At the RPBE on r2SCAN+rVV10 geometries level, (001)-oriented polar orthorhombic Hf0.5Zr0.5O2 (space group Pca2_1) between short-circuited titanium-terminated TiN(111) electrodes (8 cation planes thick, ordered alloy, rock-salt TiN strained to fit the film, abrupt single-domain model, polarization counted from cubic fluorite, with Al in place of the metal of the electrode's first plane at its top interface, at the top electrode) (remark: the same calculation in r2SCAN+rVV10 missed its lab check; electrons in the film probably pin an interface's barrier; includes any change in the interface's bonding) shows a switching-induced shift of the electron injection barrier (P away from minus toward the electrode) of 0.49 eV.
At the DD-r2SCAN level, a complex of Si-site As and a vacant Si site in 4H-CSi (on the hexagonal site of Si and the quasi-cubic site of Si, net spin 3 μB at charge 0 and 2 μB at charge -1, in a metastable form at charge -1) (remark: the same atoms are lower as another defect; the spin is unsure; such values missed their lab check) shows a vertical photoluminescence energy for electron capture at charge 0 of 1.12 eV, a vertical optical transition energy for electron ionization at q = -1 of 1.77 eV, a vertical photoluminescence energy for hole capture at charge -1 of 1.73 eV and an optical ionization energy (vertical) for hole detrapping from charge 0 of 2.38 eV.